Simulation summary

Cs2AgBiCl6 double perovskite in #225 was studied in DFT-HSE06, where its B (HSE06) equals 24 GPa, its elastic shear modulus μ at the HSE06 level equals 8 GPa and its modulus of elasticity (HSE06) equals 22 GPa.
Within DFT-r2SCAN, Cs2TlBi in #225 is found to have a total magnetic moment per atom of 0.00 μB/atom.
U2ReOs2 in Cmcm was studied in DFT-r2SCAN, where its formation energy equals -0.09 eV atom⁻¹.
vacancy-ordered double perovskite Cs2HfBr6 in Fm-3m was studied in DD-r2SCANH with spin-orbit coupling, where its computed band gap equals 5.62 eV.